Formula  Space group  System  Method  Remark  Result
cubic Ni3Ga  No. 221  -  PBE  -  near-Fermi-level density of states (DOS, window half-width ≈ 0.4 eV) 0.923 states/eV per atom; spin polarization near EF -33.66 %; largest on-site spin moment 0.275 Bohr magnetons
monoclinic platinum diarsenide (PtAs2)  No. 15  -  PBEsol  doubtful  directionally averaged hole effective mass (harmonic mean) 1.002 mₑ
MnCoNi  I4mm  -  PBEsol  doubtful  formation energy from the elements 0.02 eV per atom
ScBiSe2Te  -  freestanding sheet, parallel-stacked bilayer, Te on top of Sc  LDA  doubtful  E_vac − E_CBM 6.19 eV